1. Ca6TeSe5 [C2/m]: r²SCAN+rVV10 bulk modulus 51 GPa